Computed values

The nitrogen interstitial in 4H-silicon carbide was studied in DD-RSH-CAM (remark: a lower state may be missing; this method missed its lab check on levels), where its zero phonon line (hole capture at charge -1) equals 2.22 eV, its relaxation energy (hole capture at charge -1) equals 1.35 eV, its mean phonon energy (hole capture at charge -1) equals 63 meV, its classical barrier to nonradiative capture (hole capture at charge -1) equals 0.14 eV, its emission peak if radiative (hole capture at charge -1) equals 0.87 eV and its emission width at 300 K (hole capture at charge -1) equals 0.75 eV.
Within r2SCAN with HSE06 band edges, a lanthanum-for-boron substitution in cubic boron nitride (remark: not converged with the cell's size) is found to have a zero phonon line (electron capture at charge +1) of 4.56 eV, a relaxation energy (electron capture at charge +1) of 0.67 eV, a mean phonon energy (electron capture at charge +1) of 89 meV, a lower bound on the Huang Rhys factor (electron capture at charge +1) of 7.5, a classical barrier to nonradiative capture (electron capture at charge +1) of 5.67 eV and an emission width at 300 K (electron capture at charge +1) of 0.59 eV.
A bismuth-for-zirconium substitution in monoclinic zirconium oxide in P21/c, no. 14 was studied in r2SCAN with HSE06 band edges (remark: this method missed its lab check on levels), where its zero phonon line (electron capture at charge +1) equals 3.20 eV, its relaxation energy (electron capture at charge +1) equals 0.95 eV, its mean phonon energy (electron capture at charge +1) equals 77 meV, its lower bound on the Huang Rhys factor (electron capture at charge +1) equals 12.4, its classical barrier to nonradiative capture (electron capture at charge +1) equals 1.34 eV and its emission width at 300 K (electron capture at charge +1) equals 0.67 eV.